Simulation summary

When a defect pair of the H interstitial and the H interstitial in rutile TiO2 (space group #136) (charge +1, spin 1/2, about C1 symmetry, nucleus: Ti with 6 O at 1.87 to 2.03 Å, 2.87 Å from the atom with the most spin) is calculated with PBEsol on HSE06 geometries (remark: hardly checked against measurements for such a metal; this charge is never the stable one; the orbital term is left out, and may be large), the axial component of the ⁴⁷Ti hyperfine tensor, (A∥ − a_iso)/2 is -1.50 MHz.